With rev-vdW-DF2, we obtain for CO₂_ads on molybdenum (110) (remark: this method missed its lab check on binding energies) a harmonic free energy of adsorption at 10 Pa (200 °C) of -0.37 eV, a harmonic free energy of adsorption at 10 Pa (300 °C) of -0.12 eV and a harmonic free energy of adsorption at 10 Pa (400 °C) of 0.13 eV.

With rev-vdW-DF2, we obtain for CFCOH_ads on rhodium (211) (remark: this method missed its lab check on binding energies) a harmonic free energy of adsorption at 10 Pa (200 °C) of -3.26 eV, a harmonic free energy of adsorption at 10 Pa (300 °C) of -2.97 eV and a harmonic free energy of adsorption at 10 Pa (400 °C) of -2.67 eV.

With r²SCAN+rVV10//rev-vdW-DF2, we obtain for C₂H₆ on Si-terminated tetragonal MoSi₂(112) (remark: the same calculation in rev-vdW-DF2 missed its lab check on binding energies) a harmonic free energy of adsorption at 10 Pa (200 °C) of 0.71 eV, a harmonic free energy of adsorption at 10 Pa (300 °C) of 0.90 eV and a harmonic free energy of adsorption at 10 Pa (400 °C) of 1.08 eV.

With r²SCAN+rVV10//rev-vdW-DF2, we obtain for CH₂NH_ads on ruthenium (10-11) (remark: the same calculation in rev-vdW-DF2 missed its lab check on binding energies) a harmonic free energy of adsorption at 10 Pa (200 °C) of -1.40 eV, a harmonic free energy of adsorption at 10 Pa (300 °C) of -1.12 eV and a harmonic free energy of adsorption at 10 Pa (400 °C) of -0.85 eV.

With optB88-vdW//rev-vdW-DF2, we obtain for SiHF₃ adsorbed on the (131) surface of C54-phase TiSi₂ with mixed Si/Ti termination (lattice parameters a < b < c) (remark: the same calculation in rev-vdW-DF2 missed its lab check on binding energies; some starts fell apart, so it may be short-lived) a harmonic free energy of adsorption at 10 Pa (200 °C) of -0.10 eV, a harmonic free energy of adsorption at 10 Pa (300 °C) of 0.15 eV and a harmonic free energy of adsorption at 10 Pa (400 °C) of 0.40 eV.